Simulation summary

crystal  symmetry  theory  result
Pt<sub>2</sub>NiCu<sub>9</sub>  P4/mmm  SevenNet-0 (machine-learned potential)  Voigt–Reuss–Hill shear modulus 48.36 GPa; polycrystalline Young's modulus (Hill) 132.0 GPa; elastic stiffness c11 202.2 GPa; elastic stiffness c12 141.9 GPa; elastic stiffness c13 142.9 GPa; elastic stiffness c33 202.5 GPa
Pt<sub>3</sub>PdSb<sub>8</sub>  R-3  MACE-MPA-0 (machine-learned potential)  Voigt–Reuss–Hill shear modulus 42.46 GPa; polycrystalline Young's modulus (Hill) 109.8 GPa; elastic stiffness c11 144.2 GPa; elastic stiffness c12 58.17 GPa; elastic stiffness c13 64.70 GPa; elastic stiffness c33 133.9 GPa
Fe<sub>2</sub>RuCo<sub>3</sub>Ni<sub>6</sub>  Cm  MACE-MPA-0 (machine-learned potential)  Voigt–Reuss–Hill shear modulus 87.83 GPa; polycrystalline Young's modulus (Hill) 227.8 GPa; highest zone-center phonon frequency of the computed cell 241.3 cm-1; mixing enthalpy with respect to R3m FeCoNi<sub>2</sub> and R3m RuCoNi<sub>2</sub> -1.515 meV per atom; Poisson's ratio from the Hill-averaged bulk and shear moduli 0.297; longitudinal sound velocity v<sub>l</sub> (polycrystalline) 5.805 km/s
ordered Hf<sub>0.2</sub>Zr<sub>0.8</sub>O<sub>2</sub>  I4/m  MACE-MPA-0 (machine-learned potential)  Voigt–Reuss–Hill shear modulus 85.74 GPa; polycrystalline Young's modulus (Hill) 229.2 GPa; elastic stiffness c11 458.9 GPa; elastic stiffness c12 152.5 GPa; elastic stiffness c13 89.96 GPa; elastic stiffness c33 523.0 GPa
RuNiGe<sub>2</sub>  P2<sub>1</sub>  PET-OMat-S (machine-learned potential)  Voigt–Reuss–Hill shear modulus 61.81 GPa; polycrystalline Young's modulus (Hill) 163.6 GPa
MnVO<sub>4</sub>  Cmmm  PET-OMat-S (machine-learned potential)  Voigt–Reuss–Hill shear modulus 95.79 GPa; polycrystalline Young's modulus (Hill) 248.3 GPa
TiTaNbMo3  Cmm2  PET-OMat-S (machine-learned potential)  Voigt–Reuss–Hill shear modulus 47.88 GPa; polycrystalline Young's modulus (Hill) 132.9 GPa; Poisson's ratio from the Hill-averaged bulk and shear moduli 0.388; longitudinal sound velocity v<sub>l</sub> (polycrystalline) 5.074 km/s; polycrystalline transverse sound velocity 2.172 km/s; Debye characteristic temperature from elastic data 286.3 K
AuCuSn2  P-3m1  PET-OMat-S (machine-learned potential)  Voigt–Reuss–Hill shear modulus 27.85 GPa; polycrystalline Young's modulus (Hill) 74.23 GPa; elastic stiffness c11 99.89 GPa; elastic stiffness c12 56.63 GPa; elastic stiffness c13 54.62 GPa; elastic stiffness c33 139.6 GPa
FePtNi<sub>2</sub>  P-6m2  SevenNet-l3i5 (machine-learned potential)  Voigt–Reuss–Hill shear modulus 65.62 GPa; polycrystalline Young's modulus (Hill) 173.4 GPa; elastic stiffness c11 252.8 GPa; elastic stiffness c12 159.2 GPa; elastic stiffness c13 88.39 GPa; elastic stiffness c33 278.0 GPa
Sn5S3Se7  Cm  PET-OMAD-S+D3(BJ) (machine-learned potential)  Voigt–Reuss–Hill shear modulus 21.34 GPa; polycrystalline Young's modulus (Hill) 54.84 GPa; Poisson's ratio from the Hill-averaged bulk and shear moduli 0.285
yttrium indium oxide  R32  MACE-MPA-0+D3(BJ) (machine-learned potential)  Voigt–Reuss–Hill shear modulus 55.70 GPa; polycrystalline Young's modulus (Hill) 148.6 GPa; elastic stiffness c11 248.0 GPa; elastic stiffness c12 132.8 GPa; elastic stiffness c13 108.2 GPa; elastic stiffness c33 179.6 GPa
Hf5ZrSi2O16  I-4m2  MACE-MPA-0+D3(BJ) (machine-learned potential)  Voigt–Reuss–Hill shear modulus 92.62 GPa; polycrystalline Young's modulus (Hill) 246.7 GPa; highest zone-center phonon frequency of the computed cell 807.2 cm-1; mixing enthalpy with respect to P-43m Zr<sub>3</sub>SiO<sub>8</sub> and P-43m Hf<sub>3</sub>SiO<sub>8</sub> 1.634 meV per atom; Poisson's ratio from the Hill-averaged bulk and shear moduli 0.332; longitudinal sound velocity v<sub>l</sub> (polycrystalline) 6.560 km/s